Computed values

r2SCAN+rVV10 with HSE06 band edges run on monoclinic Bi2Se3O10(100)/orthorhombic Ba2ZnSb2(011) interface finished: valence band offset E_v(film) − E_v(substrate) = -3.58 eV, conduction band offset E_c(film) − E_c(substrate) = 0.500 eV
r2SCAN+rVV10 run on hexagonal Be(0001)/trigonal Pd3P2S8(0001) (remark: this method failed a lab check: work of separation) finished: ideal work of separation (W_sep) = 1.01 J/m^2
r2SCAN+rVV10 run on cubic TmAu(110)/monoclinic ScNbO4(010) (remark: this method failed a lab check: work of separation) finished: ideal work of separation (W_sep) = 1.58 J/m^2
r2SCAN+rVV10 with HSE06 band edges run on CaFI on WS2 finished: conduction band offset E_c(top layer) − E_c(bottom layer) = 2.01 eV
r2SCAN+rVV10 with HSE06 band edges run on trigonal Tm2O2S(0001) with a cubic ScPt(110) overlayer (remark: this method failed a lab check: a barrier's change between two metals on one substrate; 4f levels left out) finished: Φ_Bn = 1.26 eV, Φ_Bp = 2.88 eV
r2SCAN with hybrid band edges run on a-La2Sn2O7 in contact with GaN (remark: a learned potential made the glass) finished: hole barrier height = 1.21 eV
r2SCAN+rVV10 run on fcc Au(110)/orthorhombic BiInO3(010), lattice match 2 (remark: this method failed a lab check: work of separation) finished: ideal work of separation (W_sep) = 1.12 J/m^2
r2SCAN+rVV10 run on CrB-type TaB(010)/cubic AlP(110) finished: shortest distance across the interface = 2.44 Å, interface dipole barrier = -0.787 eV
r2SCAN+rVV10 with HSE06 band edges run on 2D heterostructure CdBr2/WSe2 finished: conduction band offset E_c(top layer) − E_c(bottom layer) = -0.0133 eV
r2SCAN+rVV10 run on P63mc MoN(10-10) on Pca21 Bi2MoO6(110) (remark: this method failed a lab check: work of separation) finished: ideal work of separation (W_sep) = 1.58 J/m^2
DFT-r2SCAN run on YCu2Al5 in Immm finished: B_0 = 102 GPa
r2SCAN+rVV10 run on C2/m CoGe(001) on P63/mmc YCuO2(10-10) finished: shortest distance across the interface = 1.87 Å, interface dipole barrier = -0.0726 eV
r2SCAN+rVV10 run on I4mm BaSrTi2O6(110) [perovskite (100)] on F-43m CdS(110) finished: ideal work of separation (W_sep) = 0.738 J/m^2, shortest distance across the interface = 2.37 Å, interface dipole barrier = -0.812 eV
r2SCAN+rVV10 with HSE06 band edges run on Pd(100)/single-layer MoSi2N4 (remark: this method failed a lab check: a barrier's change between two contacts, against spectra) finished: Φ_Bn = 0.504 eV, Φ_Bp = 1.87 eV
r2SCAN+rVV10 with HSE06 band edges run on cubic SrTiO3(110)/tetragonal CuInS2(110) interface finished: valence band offset E_v(film) − E_v(substrate) = -2.25 eV, conduction band offset E_c(film) − E_c(substrate) = -0.103 eV
r2SCAN+rVV10 run on tetragonal TlInTe2(100)/tetragonal KInTe2(100) finished: ideal work of separation (W_sep) = 0.617 J/m^2, shortest distance across the interface = 3.59 Å, interface dipole barrier = 0.359 eV
HSE06 + spin-orbit coupling run on Si–Si0.25Ge0.75 heterointerface, coherently strained to (001)-oriented Si finished: conduction band offset E_c(second layer) − E_c(first layer) = 0.272 eV, valence band offset E_v(first layer) − E_v(second layer) = -0.787 eV, computed band gap E_g of the first layer = 1.12 eV, computed band gap E_g of the second layer = 0.608 eV
r2SCAN+rVV10 with HSE06 band edges run on tetragonal Ca3BN3(110)/orthorhombic SrCaSn(001) interface finished: valence band offset E_v(film) − E_v(substrate) = -1.28 eV, conduction band offset E_c(film) − E_c(substrate) = -0.605 eV
r2SCAN+rVV10 run on 2D heterostructure MoTe2/In2Se3-up (remark: unreliable, as it has next to no gap) finished: interlayer binding energy = 15.7 meV/Å^2, vertical distance between the layers = 3.66 Å, interfacial dipole step ΔV = -0.559 eV
r2SCAN+rVV10 run on Co(0001)/BaO(110) (rock salt type) stack (remark: this method failed a lab check: a work of adhesion's change between two substrates) finished: separation work = 1.24 J/m^2, effective work of adhesion min(W_sep, 2γ_metal) = 1.24 J/m^2, contact angle (CA) = 121 °
r2SCAN+rVV10 run on cubic LuMg(110)/orthorhombic NiSi(001), lattice match 2 finished: ideal work of separation (W_sep) = 3.23 J/m^2, shortest distance across the interface = 2.56 Å, Φ(film) − Φ(substrate) = -0.753 eV
r2SCAN+rVV10 run on monoclinic MoO2(010)/cubic YPd3(100), lattice match 3 finished: ideal work of separation (W_sep) = 1.98 J/m^2, shortest distance across the interface = 2.07 Å, Φ(film) − Φ(substrate) = 2.44 eV
DFT-r2SCAN run on Y2Ni3B6 in Cmmm finished: magnetic moment = 0.05 μB/atom
r2SCAN+rVV10 run on L21 Co2FeAl(100)/cubic LaRh2(100), lattice match 2 finished: ideal work of separation (W_sep) = 3.93 J/m^2, shortest distance across the interface = 2.48 Å, Φ(film) − Φ(substrate) = 0.304 eV